Computed values

Cu diffusion along the Σ5 (001) twist grain boundary in fcc Rh was studied in RPBE (remark: the same calculation in r2SCAN missed its lab check), where its migration barrier of the pair of substitutional Cu and a vacancy on Rh sites (along [310]) equals 0.46 eV and its migration barrier of the pair of substitutional Cu and a vacancy on Rh sites (along [-130]) equals 0.46 eV.